Calculated properties

According to r2SCAN, PdFeSc2 (P4/mmm, No. 123) has an intraband plasma frequency of 5.30 eV, an rms band velocity at the Fermi level of 4.54 ×10⁵ m/s, a resistivity–mean free path product (ρλ) of 9.61 ×10⁻¹⁶ Ω m², a plasma frequency along the direction where it is lowest of 4.72 eV, an ωp,max of 5.57 eV and a product of resistivity and electron mean free path along the most favourable axis of 8.29 ×10⁻¹⁶ Ω m². According to r2SCAN, the 193Ir Mössbauer spectrum of Ba3Ir2Si4 (C2/m) has an isomer shift (IS) at the Ir site relative to Ir metal of 0.68 mm/s.